Computed values

Compound, System, Method, Remark, Result
amorphous InGaZnO4 cooled from the melt at 270 K/ps, "Ga atom (bonded to 4 O; 3.71 Å from the defect) at an O vacancy (charge 0; the missing O was bonded to 1 In and 3 Zn; nearest metals In at 1.4 Å, Zn at 1.7 Å, Zn at 2.1 Å, Zn at 2.4 Å and Ga at 3.7 Å)", r2SCAN, "such values missed their lab check; a learned potential made the glass; the sign means little, as η is near 1", ⁷¹Ga C_Q 11.5 MHz; electric field gradient asymmetry parameter 0.95
non-crystalline Ga2O3, "Ga atom (neighbours O at 1.92, 1.97, 1.97, 2.00, 2.01 and 2.12 Å; nearest metal Ga at 2.89 Å; 3.63 Å from the defect) at interstitial H (charge +1; as a hydroxyl; nearest metals Ga at 2.4 Å, Ga at 2.5 Å, Ga at 2.8 Å, Ga at 3.3 Å and Ga at 3.3 Å)", HSE06 on r2SCAN geometries, such values missed their lab check; a learned potential made the glass; includes a lasting rearrangement of the glass, ⁷¹Ga C_Q -11.4 MHz; electric field gradient asymmetry parameter 0.52
amorphous In-Ga-Zn oxide (In:Ga:Zn = 1:2:1), "Ga atom (bonded to 4 O at 1.81 to 1.92 Å) (the 3rd highest in coupling of 3 such), defect-free, quenched sample 2", r2SCAN, "such values missed their lab check; a learned potential made the glass; the sign means little, as η is near 1", ⁷¹Ga C_Q -21.7 MHz; electric field gradient asymmetry parameter 0.93
amorphous indium gallium oxide with an atomic In:Ga ratio of 3:1, "Ga atom (neighbours O at 1.81, 1.84, 1.85 and 1.92 Å; nearest metal In at 3.09 Å; 2.06 Å from the defect) at an O vacancy (charge +2; the missing O was bonded to 1 In and 2 Ga; nearest metals Ga at 2.1 Å, In at 2.3 Å, Ga at 2.8 Å, In at 3.4 Å and Ga at 3.4 Å)", LAK on r2SCAN geometries, such values missed their lab check; a learned potential made the glass; includes a lasting rearrangement of the glass, ⁷¹Ga C_Q 18.9 MHz; electric field gradient asymmetry parameter 0.86
amorphous gallium zinc oxide with an atomic Ga:Zn ratio of 5:1, "Ga atom (bonded to 5 O at 1.89 to 1.95 Å), defect-free, quenched sample 1", LAK on r2SCAN geometries, such values missed their lab check; a learned potential made the glass, ⁷¹Ga C_Q 15.5 MHz
amorphous indium gallium oxide with an atomic In:Ga ratio of 1:1, "Ga atom (bonded to 4 O; 3.64 Å from the defect) at an O vacancy holding one H (charge +1; as H on metal; the missing O was bonded to 1 In and 2 Ga; nearest metals Ga at 1.7 Å, In at 2.2 Å, Ga at 2.8 Å, In at 3.4 Å and Ga at 3.6 Å)", HSE06 on r2SCAN geometries, "such values missed their lab check; a learned potential made the glass; includes a lasting rearrangement of the glass; the sign means little, as η is near 1", ⁷¹Ga C_Q 23.1 MHz
amorphous In-Ga oxide (In:Ga = 1:5), "Ga atom (bonded to 4 O; 3.37 Å from the defect) at an O vacancy holding one H (charge -1; as H on metal; the missing O was bonded to 3 Ga; nearest metals Ga at 1.9 Å, Ga at 2.0 Å, Ga at 2.6 Å, Ga at 3.2 Å and Ga at 3.4 Å)", HSE06 on r2SCAN geometries, "such values missed their lab check; a learned potential made the glass; metals trap two of the electrons, and in HSE06 such forms are almost never as stable as charge +1", ⁷¹Ga C_Q 20.7 MHz
amorphous gallium zinc oxide with an atomic Ga:Zn ratio of 2:1, "Ga atom (bonded to 4 O; 3.02 Å from the defect) at an O vacancy (charge +2; the missing O was bonded to 2 Ga and 1 Zn; nearest metals Zn at 2.6 Å, Ga at 2.9 Å, Ga at 3.0 Å, Ga at 3.1 Å and Ga at 3.2 Å)", r2SCAN, such values missed their lab check; a learned potential made the glass, ⁷¹Ga C_Q 22.6 MHz; electric field gradient asymmetry parameter 0.59
amorphous oxide with a metal composition of In:Ga:Zn = 3:1:2, "Ga atom (bonded to 4 O and 1 H; to 4 O without the defect; 1.88 Å from the defect) at interstitial H (charge -1; as H on metal; nearest metals In at 1.7 Å, Ga at 1.9 Å, Zn at 2.9 Å, Ga at 3.0 Å and Ga at 3.2 Å)", HSE06 on r2SCAN geometries, such values missed their lab check; a learned potential made the glass; usually not the lowest form at this charge, ⁷¹Ga C_Q 22.5 MHz
amorphous oxide with a metal composition of In:Ga:Zn = 2:1:1, "Ga atom (bonded to 4 O; to 5 O without the defect; 3.39 Å from the defect) at interstitial H (charge -1; as H on metal; nearest metals Zn at 1.6 Å, In at 2.1 Å, Ga at 2.7 Å, Zn at 2.8 Å and In at 3.2 Å)", LAK on r2SCAN geometries, such values missed their lab check; a learned potential made the glass; usually not the lowest form at this charge, ⁷¹Ga C_Q 23.0 MHz
amorphous In-Ga-Zn oxide (In:Ga:Zn = 1:4:1), "Ga atom (bonded to 5 O at 1.84 to 2.27 Å), defect-free, quenched sample 1", r2SCAN, such values missed their lab check; a learned potential made the glass, ⁷¹Ga C_Q -15.2 MHz; electric field gradient asymmetry parameter 0.53
amorphous indium gallium oxide with an atomic In:Ga ratio of 1:2, "Ga atom (bonded to 5 O; 3.46 Å from the defect) at interstitial H (charge -1; as H on metal; nearest metals Ga at 1.5 Å, In at 3.0 Å, In at 3.0 Å, Ga at 3.1 Å and Ga at 3.2 Å)", HSE06 on r2SCAN geometries, such values missed their lab check; a learned potential made the glass; usually not the lowest form at this charge, ⁷¹Ga C_Q -24.1 MHz
amorphous In-Ga-Zn oxide (In:Ga:Zn = 1:3:2), "Ga atom (bonded to 4 O; 3.66 Å from the defect) at an O vacancy holding one H (charge -1; as H on metal; the missing O was bonded to 1 Ga and 3 Zn; nearest metals Ga at 1.6 Å, Zn at 1.6 Å, Ga at 2.0 Å, Ga at 3.2 Å and Ga at 3.3 Å)", HSE06 on r2SCAN geometries, "such values missed their lab check; a learned potential made the glass; it may ionize in a larger cell; metals trap two of the electrons, and in HSE06 such forms are almost never as stable as charge +1", ⁷¹Ga C_Q 14.6 MHz
amorphous In-Ga-Zn oxide (In:Ga:Zn = 2:2:1), "Ga atom (bonded to 5 O; 3.48 Å from the defect) at interstitial H (charge -1; as a hydroxyl; nearest metals Ga at 2.4 Å, Zn at 2.6 Å, Zn at 2.6 Å, In at 2.8 Å and Ga at 2.9 Å)", LAK on r2SCAN geometries, "such values missed their lab check; a learned potential made the glass; it may ionize in a larger cell; metals trap two of the electrons, and in HSE06 such forms are almost never as stable as charge +1", ⁷¹Ga C_Q -25.8 MHz